[HSE06 on r2SCAN geometries] amorphous InGaZnO4 (cooled at 3 K/ps), O atom (bonded to 3 Ga; 2.80 Å from the defect) at an O vacancy holding one H (charge +1; as H on metal; the missing O was bonded to 2 Ga and 2 Zn; nearest metals Zn at 1.6 Å, Zn at 2.2 Å, Ga at 2.3 Å, Ga at 2.6 Å and Ga at 3.5 Å) (remark: such values missed their lab check; a learned potential made the glass): quadrupole coupling C_Q of ¹⁷O = 6.27 MHz